LiCuS in P42/mmc
functional: DFT (PBEsol)
volume: 14 Å³/atom

B1 silver chloride, (001) face, d<sub>slab</sub> = 5.6 Å
functional: DFT (PBE)
mean distance to the nearest neighbour: 2.740 Å
distance between the film's outermost nuclei: 3.017 Å
shortest distance between two atoms: 2.740 Å

CoNiGeSi in Pmc21, (010) surface, 11.6 Å film
functional: RPBE
density of states within about 0.2 eV of the Fermi level: 0.359 states/eV per atom

Bi<sub>2</sub>Sb<sub>2</sub>Se<sub>5</sub>S, 2D sheet
functional: DFT (PBE)
electron affinity: 5.1 eV